When interstitial B in Ta in Im-3m (under 1 bar each of B2H6 and H2, if no compound forms) is calculated with DFT (r2SCAN) (remark: this method missed its lab check on heats of solution; beyond the dilute limit, so only a formal value), the log10 of the boron solubility (atoms per host atom) at 100 °C is 7.4, the log10 of the boron solubility (atoms per host atom) at 400 °C is 6.6 and the log10 of the boron solubility (atoms per host atom) at 800 °C is 6.3.
When B_i in divanadium nitride in P-31m (P_B2H6 = P_H2 = 1 bar, solid solution only, compounds not considered) is calculated with DFT (r2SCAN) (remark: not checked against measurements; the lowest interstitial has a host atom off its site, which may take a high barrier to reach; in the undisturbed crystal it would dissolve less, bind to vacancies more strongly and perhaps move faster), the log10 of the boron solubility (atoms per host atom) at 100 °C is -3.0.